First-principles data

r²SCAN+rVV10 predicts that an F atom (bonded to Ge of the surface) of reacted NF3 (split into F2N (on Ge) and F (on Ge)) on Ge(100)-(2×1), with one OH and one H on each dimer, and every OH on the same side of the row (coverage 0.78 per nm²) (remark: other products may be lower) has a bond length F-Ge (to the surface) of 1.76 Å and a height above the adsorbate-free surface's top heavy atom of 0.2 Å.